First-principles data

beta-Ga2O3 (C2/m, monoclinic), substitutional Rh impurity at the Ga site, lowest-energy configuration for each charge state | DD-r²SCAN (remark: not checked against measurements) | relaxation volume (charge state +1, electron reservoir at the VBM): 1.4 Å3 | V_rel (q = +1, EF = CBM): 8.6 Å3
3C-SiC (F-43m, cubic), substitutional Au impurity at the Si site, uncharged, 3 unpaired e⁻ | DFT (r2SCAN) | onsite force constant Φii of the gold atom along any direction: 12.6 eV/Å²
a (110) superlattice of rutile TiO2 and SnO2, 1 and 1 cation planes in turn, stress-free, space group Pm, the ideal rutile cell's axes a ≤ b | DFT-LDA (remark: not checked against measurements; the cell is polar, so this may be a frozen ferroelectric's response; undoped rutile TiO2 comes out much too soft) | ionic contribution to the polarization based on formal charges: 17.1 μC/cm2
Cu (Fm-3m, cubic), O atoms randomly occupying interstitial sites, 5.8 for every 100 atomic sites of the perfect crystal | DFT (PBEsol) | closest O···O contact: 2.53 Å | minimum O–Cu nearest-neighbor distance: 1.86 Å | closest Cu···Cu contact: 2.31 Å
Si3N4(0001) (β phase, NH2: 6.0 nm⁻², NH: 6.0 nm⁻²), Ga atom (in CH5GaN; bonded to N and C, and to 2 N of the surface) of the adsorbed product of the step N-GaMe2* + NH3 → N-GaMe(NH2)* + CH4 (earlier: GaMe3 binds at N-H and loses Me as CH4), θ = 0.67 nm⁻² | HSE06 ΔSCF on r²SCAN+rVV10 geometries (remark: not checked against measurements; the product may have lower forms) | shift in gallium 2p3/2 core-electron binding energy (ΔCEBE) from Ga bonded to 3 C in the free Ga(CH₃)₃ molecule: -2.41 eV
rutile SnO2 (P42/mnm), Sc on Sn's site, charge -1, no free-carrier scattering, 1e20 defects/cm³, averaged over directions | HSE06 (partly with r²SCAN force constants) + T-matrix and Boltzmann transport (remark: the same calculation in r2SCAN missed its lab check on dopants that give free carriers; the defect's scattering is probably a little low) | relative decrease in lattice thermal conductivity κL at room temperature: 11 % | added lattice thermal resistivity Δ(1/κL) at room temperature: 2.6 m K/kW
clean Ru(0001), reaction C7H5O* + H2O → benzaldehyde + OH* at a full inhibitor layer of benzaldehyde (bound by benzaldehyde → C7H5O* + ½ H2; 2.5 per nm²), 1.57 nm² supercell | r²SCAN+rVV10 (remark: this method missed its lab check on layers' densities and losses; includes a rearrangement of the surface) | activation barrier relative to the adsorbed state: 1.28 eV
vacancy-compensated N-doped tetragonal HfO2 (P42/nmc), with N on 3.12% of anion sites and vacancies on 1.56% of O sites, epitaxially constrained to the polar phase's -2% biaxially strained (111) plane, in its own most stable orientation, Hf32O61N2 cell | r²SCAN+rVV10 (remark: not checked against measurements; the tetragonal cell is distorted, and is tetragonal only on average) | theoretical VBM–CBM gap (counting any defect levels): 4.26 eV